First-principles data

| Crystal | Space group | Case | Method | Remark | Result |
|---|---|---|---|---|---|
| Ba3HfO5 | I4/mcm | - | r2SCAN | - | shear modulus 34 GPa; Young's modulus 86 GPa |
| InGaSb2 | I-42d | - | HSE06 | - | magnetic moment 0.0 μB/atom |
| zinc sulphide (ZnS) | P4_2/mnm | P substitutional on S | r²SCAN+rVV10, against HSE06's band edges | - | dopant acceptor level above the valence-band top 1.16 eV; defect's deepest level, from the nearer band edge 1.16 eV |
| inverse spinel magnesium orthotitanate | Imma | - | HSE06 with spin-orbit coupling where it matters, over all directions | - | electron effective mass 1.64 m_e |
| K2NaYF6 | P2_1/c | - | r²SCAN+rVV10 | - | magnetic moment 0.0 μB/atom |
| Sc5SbSe5 | C2/m | - | r2SCAN | - | formation energy -1.8 eV/atom |
| Co3Ir | P6_3/mmc | - | r2SCAN | - | density 13.00 g/cm³; energy above competing phases 16 meV/atom; cohesive energy 5.31 eV/atom; states at Fermi level 0.76 per eV per atom |
| Li3PSe4 | Pmn21 | - | HSE06 | - | computed band gap 2.9 eV |
| VAs | P63/mmc | - | r²SCAN+rVV10 | - | shear modulus 82 GPa; Young's modulus 198 GPa |
| CaEu2Ag2 | P4/mbm | - | r2SCAN | - | density 6.11 g/cm³; energy above competing phases -1 meV/atom; cohesive energy 2.70 eV/atom; states at Fermi level 0.77 per eV per atom |
| Ti15Sn4WO40 | P1 | - | r2SCAN | or more | hole mass in the heaviest direction 50 mₑ |
| Bi2V4O13 | Cmc21 | - | r²SCAN+rVV10 | - | volume 12 Å³/atom |
| (CO2)2(SO3) | C2 | (112) facet | r²SCAN+rVV10 | - | surface energy 0.1 J/m2 |
| Ba4NbBi4 | P42/nmc | - | r²SCAN+rVV10 | - | magnetic moment 0.1 μB/atom |
| Mn2Ti3SnO12 | P-421m | - | r²SCAN+U | the magnetic order is undecided | magnetic moment 0.3 μB/atom |
| Bi2V2WMoO14 | P-1 | - | r²SCAN+rVV10 | - | density 6.67 g/cm³; energy above competing phases 67 meV/atom; cohesive energy 5.58 eV/atom |
| RbBaAu3 | Cmcm | - | r2SCAN | - | magnetic moment 0.0 μB/atom |
| Ca3Pb4Se7 | R-3m | - | HSE06 | - | computed least direct gap 1.62 eV |
| CuScTi10O22 | C2/m | - | r²SCAN+U | - | density 4.00 g/cm³; energy above competing phases 32 meV/atom |
| (3-1-24)-oriented Y13HfGe7Se7 surface | R3 | - | the study of adsorption in HSE06 (starting from r²SCAN's structures) | on one of two sides that nearly tie | adsorption energy of H by HSE06 -0.15 eV |
| RhIrSb | Pnma | - | r2SCAN | - | volume 16 Å³/atom |
| TiV2O7 | Pa-3 | - | r2SCAN | - | volume 16 Å³/atom |
| (0001)-oriented Ta2ZnC surface | P-3m1 | slab: large | r2SCAN | - | adsorption energy of CO by r2SCAN -0.57 eV |
| La25Ti | P6_3/m | - | r2SCAN | - | volume 37 Å³/atom |